First-principles data

With DFT-r2SCAN, we obtain for N on O's site with added F near the interface of amorphous Al2O3 on amorphous InGaZnO4 (0.2 Å into the amorphous InGaZnO4 from interface 1) (remark: one site in one model; one charge is only metastable; the glass itself may hold the carrier; includes a wider rearrangement of the stack; an unsure charge correction; its depth differs with its charge; the same calculation in HSE06 missed its lab check) a thermodynamic transition level ε(+6/+4) relative to the valence band maximum of amorphous InGaZnO4 of -0.07 eV.

Calculations on oxygen vacancy near the a-SiO2/a-InGaZnO4 interface (model 2) (depth in a-InGaZnO4 = 0.5 Å, relative to interface 1) with DFT-HSE06 (remark: one site in one model; a metastable level; the glass itself may hold the carrier; includes a wider rearrangement of the stack; the carrier is trapped on other atoms nearby; this method missed its lab check) yield a thermodynamic transition level ε(-1/-2) relative to the valence band maximum of amorphous InGaZnO4 of 2.58 eV.